Computed values

* V_Ge near the SiO$_2$/Si$_{0.25}$Ge$_{0.75}$(001) interface (Si$_{0.25}$Ge$_{0.75}$ strain-relaxed), at a depth of 9.0 Å in the Si$_{0.25}$Ge$_{0.75}$ from interface 2, with 3 Ge + 1 Si as nearest neighbors: TASK (remark: one site in one model; one charge is only metastable; a nearby site is lower; a lower state of another sort isn't counted; not converged with the cell's size; the same calculation in HSE06 missed its lab check) thermodynamic charge-state transition energy (+1/0) from the valence band top of Si$_{0.25}$Ge$_{0.75}$ -0.26 eV